Simulation summary

LAK on r2SCAN geometries predicts that a Zn atom (bonded to 4 O; 3.35 Å from the defect) at interstitial H (charge -1; as H on metal; nearest metals Zn at 1.7 Å, In at 2.0 Å, In at 2.6 Å, Zn at 3.0 Å and Ga at 3.1 Å) in amorphous In-Ga-Zn oxide (In:Ga:Zn = 5:1:6) (remark: such values missed their lab check; a learned potential made the glass; usually not the lowest form at this charge) has a ⁶⁷Zn quadrupole coupling C_Q (eQV_zz/h) of 22.2 MHz.
LAK on r2SCAN geometries predicts that a Zn atom (bonded to 4 O; 3.06 Å from the defect) (the higher in coupling of 2 such) at an O vacancy holding one H (charge -1; as H on metal; the missing O was bonded to 2 Ga and 1 Zn; nearest metals Ga at 1.4 Å, Zn at 1.5 Å, Ga at 2.1 Å, Zn at 3.1 Å and Ga at 3.3 Å) in amorphous Ga-Zn oxide (Ga:Zn = 2:1) (remark: such values missed their lab check; a learned potential made the glass; metals trap two of the electrons, and in HSE06 such forms are almost never as stable as charge +1; the sign means little, as η is near 1) has a ⁶⁷Zn quadrupole coupling C_Q (eQV_zz/h) of 26.0 MHz.
LAK on r2SCAN geometries gives a Zn atom (bonded to 3 O; to 4 O without the defect; 1.91 Å from the defect) at an O vacancy (charge 0; the missing O was bonded to 4 Zn; nearest metals Zn at 1.5 Å, Zn at 1.8 Å, Zn at 1.9 Å, Zn at 2.8 Å and Zn at 3.3 Å) in amorphous 1:1:4 indium-gallium-zinc oxide (remark: such values missed their lab check; a learned potential made the glass) a ⁶⁷Zn quadrupole coupling C_Q (eQV_zz/h) of 17.1 MHz.
HSE06 on r2SCAN geometries gives a Zn atom (bonded to 4 O; to 5 O without the defect; 3.03 Å from the defect) at an O vacancy (charge +2; the missing O was bonded to 1 In and 3 Zn; nearest metals Zn at 2.2 Å, In at 2.4 Å, Zn at 2.8 Å, Ga at 3.0 Å and Zn at 3.0 Å) in amorphous In-Ga-Zn oxide (In:Ga:Zn = 1:3:6) (remark: such values missed their lab check; a learned potential made the glass) a ⁶⁷Zn quadrupole coupling C_Q (eQV_zz/h) of 28.3 MHz.